Calculated properties

DFT-r2SCAN predicts that Cs2PdF6 [No. 225] has a one-dimensional rms displacement of Cs atoms at 298 K of 0.156 Å, a one-dimensional rms displacement of Pd atoms at 298 K of 0.134 Å and a one-dimensional rms displacement of F atoms at 298 K of 0.171 Å. r2SCAN+rVV10 predicts that LiBaSb [P63/mmc] has a one-dimensional rms displacement of Li atoms at 298 K of 0.152 Å, a one-dimensional rms displacement of Ba atoms at 298 K of 0.112 Å and a one-dimensional rms displacement of Sb atoms at 298 K of 0.105 Å. r2SCAN+rVV10 predicts that Pd2CrO6 [P-1] has a one-dimensional rms displacement of Pd atoms at 298 K of 0.069 Å, a one-dimensional rms displacement of Cr atoms at 298 K of 0.096 Å and a one-dimensional rms displacement of O atoms at 298 K of 0.085 Å. r2SCAN+U predicts that Na2CoCl4 [No. 62] has a one-dimensional rms displacement of Na atoms at 298 K of 0.175 Å, a one-dimensional rms displacement of Co atoms at 298 K of 0.149 Å and a one-dimensional rms displacement of Cl atoms at 298 K of 0.165 Å. DFT-r2SCAN gives L10 NiCu a one-dimensional rms displacement of Ni atoms at 298 K of 0.073 Å and a one-dimensional rms displacement of Cu atoms at 298 K of 0.071 Å. r2SCAN+U predicts that CoGaAlO4 [No. 76] has a one-dimensional rms displacement of Co atoms at 298 K of 0.063 Å, a one-dimensional rms displacement of Ga atoms at 298 K of 0.057 Å, a one-dimensional rms displacement of Al atoms at 298 K of 0.058 Å and a one-dimensional rms displacement of O atoms at 298 K of 0.065 Å. r2SCAN+rVV10 gives Ba6TeS5 [No. 12] a one-dimensional rms displacement of Ba atoms at 298 K of 0.105 Å, a one-dimensional rms displacement of Te atoms at 298 K of 0.104 Å and a one-dimensional rms displacement of S atoms at 298 K of 0.110 Å. DFT-r2SCAN predicts that Ca5Ga3 [No. 140] has a one-dimensional rms displacement of Ca atoms at 298 K of 0.128 Å and a one-dimensional rms displacement of Ga atoms at 298 K of 0.122 Å.